First-principles data

## gaseous BH2(NMe2), name: (dimethylamino)borane
G0W0@ωB97X-D3(BJ)//ωB97X-D3(BJ) results
remark: not checked against measurements
binding energy of occupied level 10 counted down from the HOMO, degenerate levels counted once: 21.5 eV
binding energy of occupied level 11 counted down from the HOMO, degenerate levels counted once: 23.4 eV
binding energy of occupied level 12 counted down from the HOMO, degenerate levels counted once: 28.5 eV

## gaseous SiHFBrI, name: bromofluoroiodosilane
G0W0@ωB97X-D3(BJ)//ωB97X-D3(BJ) results
remark: not checked against measurements
binding energy of occupied level 10 counted down from the HOMO, degenerate levels counted once: 21.9 eV
binding energy of occupied level 11 counted down from the HOMO, degenerate levels counted once: 24.9 eV
binding energy of occupied level 12 counted down from the HOMO, degenerate levels counted once: 37.8 eV

## gaseous SiCl2(CO), name: carbonyldichlorosilicon
G0W0@ωB97X-D3(BJ)//ωB97X-D3(BJ) results
remark: not checked against measurements
binding energy of occupied level 10 counted down from the HOMO, degenerate levels counted once: 20.5 eV
binding energy of occupied level 11 counted down from the HOMO, degenerate levels counted once: 24.9 eV
binding energy of occupied level 12 counted down from the HOMO, degenerate levels counted once: 25.6 eV
binding energy of occupied level 13 counted down from the HOMO, degenerate levels counted once: 36.7 eV

## gaseous PMe2(SMe), name: (methanethiolato)dimethylphosphine
G0W0@ωB97X-D3(BJ)//ωB97X-D3(BJ) results
remark: not checked against measurements
binding energy of occupied level 10 counted down from the HOMO, degenerate levels counted once: 20.6 eV
binding energy of occupied level 11 counted down from the HOMO, degenerate levels counted once: 22.4 eV
binding energy of occupied level 12 counted down from the HOMO, degenerate levels counted once: 23.5 eV
binding energy of occupied level 13 counted down from the HOMO, degenerate levels counted once: 24.5 eV